We ran r²SCAN on an O atom (bonded to 2 Ga and 1 Zn; 3.15 Å from the defect) at an O vacancy holding one H (charge -1; as H on metal; the missing O was bonded to 1 In and 3 Zn; nearest metals In at 1.6 Å, In at 1.8 Å, Zn at 2.0 Å, Zn at 3.6 Å and In at 3.9 Å) in amorphous InGaZnO4 (cooled at 270 K/ps) (remark: not checked against measurements; a learned potential made the glass; metals trap two of the electrons, and in HSE06 such forms are almost never as stable as charge +1; includes a lasting rearrangement of the glass; without the cell's charged background, about 0.2 eV higher per unit of positive charge; with the core hole its sign may differ) and found that its initial-state O 1s binding-energy shift (relative to its element's mean in the defect-free film) is 0.33 eV and its initial-state O 1s binding-energy shift (relative to the same atom without the defect) is 0.12 eV.
When perovskite CaZrO3 ((001) film at -2% biaxial strain, space group P21/m) is calculated with HSE06 on r²SCAN+rVV10 geometries (remark: not checked against measurements), the computed band gap is 5.68 eV.